Computed values

monoclinic VNi2Pd6 (C2/m) was studied in r2SCAN, where its formation energy equals -0.10 eV per atom. Pd3AuBi6Sb2 (R-3) was studied in r2SCAN+rVV10, where its formation energy equals -0.18 eV per atom. Within r2SCAN, Zn4B2O7 (C2) is found to have a formation energy of -1.91 eV per atom. tetragonal NaTl4Np3O12 (I4/mmm) was studied in r2SCAN+U, where its formation energy equals -2.21 eV per atom. GaZr4S8 (R-3m) was studied in r2SCAN+rVV10, where its formation energy equals -1.62 eV per atom. Within r2SCAN, tetragonal Sc2V3Si4 (P4_12_12) is found to have a formation energy of -0.78 eV per atom. monoclinic NaHfVSe4 (Cm) was studied in r2SCAN+rVV10, where its formation energy equals -1.31 eV per atom. monoclinic MoTe2O7 (P2_1/c) was studied in r2SCAN, where its formation energy equals -1.47 eV per atom. Within r2SCAN+U, monoclinic K2SrPuO4 (P2/m) is found to have a formation energy of -2.71 eV per atom. Within r2SCAN, monoclinic NbV2Pd6 (C2/m) is found to have a formation energy of -0.29 eV per atom. monoclinic Ni2Pd2Pt5 (C2/m) was studied in r2SCAN, where its formation energy equals -0.07 eV per atom. SrMoCoP2 (I-4m2) was studied in r2SCAN, where its formation energy equals -0.77 eV per atom. Within r2SCAN, monoclinic Mo2O3(PO4)2 (P2_1/m) is found to have a formation energy of -2.18 eV per atom. orthorhombic FeAsP (Pmn2_1) was studied in r2SCAN, where its formation energy equals -0.27 eV per atom. monoclinic NaIn2NpCl6 (C2/m) was studied in r2SCAN+rVV10, where its formation energy equals -1.78 eV per atom. tetragonal Co3Ni12Pt (P4/mmm) was studied in r2SCAN, where its formation energy equals -0.01 eV per atom. tetragonal NaAg2Cd4 (I4/mmm) was studied in r2SCAN, where its formation energy equals -0.08 eV per atom. triclinic K2Cu(SeO4)2 (P-1) was studied in r2SCAN+U, where its formation energy equals -1.26 eV per atom. monoclinic SrCa3Co (P2_1/m) was studied in r2SCAN, where its formation energy equals 0.10 eV per atom. monoclinic K2CeThSe4 (P2/m) was studied in r2SCAN+rVV10, where its formation energy equals -1.90 eV per atom. Within r2SCAN, tetragonal ZrNb2Si2 (P4/mbm) is found to have a formation energy of -0.79 eV per atom. Within r2SCAN+U, orthorhombic Sr6Ca2MnFe7O24 (Cmm2) is found to have a formation energy of -2.26 eV per atom. HfFe4B2 (P42/mnm) was studied in r2SCAN, where its formation energy equals -0.31 eV per atom. Within r2SCAN, orthorhombic Ca2Mg3Ga4 (Cmce) is found to have a formation energy of -0.32 eV per atom.